{"formula": "Au₂ZnGeTe₄", "sg": "I-4, no. 82", "case": "in the Ag₂ZnGeTe₄ lattice", "xc": "DFT-r2SCAN", "lowest zone-centre optic mode frequency (negative when imaginary) [cm⁻¹]": 18.25}
{"formula": "1T-PdTe₂", "xc": "DFT (LDA)", "lowest zone-centre optic mode frequency (negative when imaginary) [cm⁻¹]": 81.85}
{"formula": "AlB2-type ScB₂", "sg": "P6/mmm, no. 191", "case": "(0001) in-plane biaxial strain of -0.8%", "xc": "PET-OMat-S (machine-learned potential)", "lowest zone-centre optic mode frequency (negative when imaginary) [cm⁻¹]": 415.7}
{"formula": "CuAgS4O10", "sg": "P-1", "xc": "rVV10", "lowest zone-centre optic mode frequency (negative when imaginary) [cm⁻¹]": 38.85}